## thermal ALD of Mo on Mo(110) from MoO2F2, then N2H4, doses: 10 Pa for 2 s then 100 Pa for 10 s, with 5 s purges
a mean-field microkinetic model on RPBE//rev-vdW-DF2 (worse than guessing on published processes) results
remark: this model missed its lab check; saturation is unsure, as dense layers rebuild the surface; no growth of Mo, with solid MoN favoured; that may be false, as this functional puts deposition too far uphill
net GPC (Mo, 100 °C): 0.00 atoms/nm²

## thermal ALD of Mo3Si on Si-terminated Mo3Si(110) from MoI4, then SiH3Cl, doses: 10 Pa for 2 s then 100 Pa for 10 s, with 5 s purges
a mean-field microkinetic model on optB88-vdW//rev-vdW-DF2 (worse than guessing on published processes) results
remark: this model missed its lab check; growth from the precursor alone may be false; some by-products' volatility is assumed; unlimited, CVD-like growth from an endless supply of gas, off the film's composition, with solid MoI2 favoured; the amount may depend on the film's assumed reach
net GPC (Mo, 300 °C): 150 atoms/nm²
net GPC (Si, 300 °C): 300 atoms/nm²

## thermal-mode ALD of MoSi2, step 1 MoF6, step 2 SiH3N(CH3)2, on the Si-terminated tetragonal MoSi2(112) growth surface, doses: 10 Pa for 2 s then 100 Pa for 10 s, with 5 s purges
a mean-field microkinetic model on optB88-vdW//rev-vdW-DF2 (worse than guessing on published processes) results
remark: this model missed its lab check; some by-products' volatility is assumed; saturation is unsure, as dense layers rebuild the surface; self-limited growth; the amount may depend on the film's assumed reach
net GPC (Mo, 200 °C): 1.2 atoms/nm²
net GPC (Si, 200 °C): 2.0 atoms/nm²
net GPC (Mo, 300 °C): 5.5 atoms/nm²
net GPC (Si, 300 °C): 11 atoms/nm²